Mo<sub>3</sub>Se<sub>5</sub>S, two-dimensional crystal, biaxially strained in plane by +0.75%; HSE06 hybrid DFT; theoretical minimum direct band gap: 1.870 eV
AlBN<sub>2</sub> (P3m1, trigonal); DFT (PBEsol); electron effective mass m*: 0.49 m_e
Hf<sub>3</sub>Ge<sub>3</sub>N<sub>8</sub> (R-3m, rhombohedral); PET-OMAD-S (machine-learned potential) (remark: without LO-TO splitting); maximum zone-center phonon frequency (no LO-TO splitting): 786 cm-1
TaW<sub>2</sub>N<sub>3</sub> (P-6m2, hexagonal), under biaxial strain of +1% in the (0001) plane; DFT (PBE); N(E) within ~0.2 eV of E<sub>F</sub>: 0.432 states/eV per atom; strain energy: 3.783 meV/atom; average in-plane stress (tensile positive): 6.232 GPa